When rhombohedral Mg2Ga3AlO8 (space group R3m) is calculated with SCAN0, the computed largest gap near EF is 6.153 eV and the computed energy of the lowest unoccupied state relative to the highest occupied state is 6.153 eV.
When the v_Ag^× defect in cubic Cs2ScAgF6 (space group Fm-3m) (40-site supercell) is calculated with MS0, the computed largest gap near EF is 4.456 eV and the computed energy of the lowest unoccupied state relative to the highest occupied state is 0.000 eV.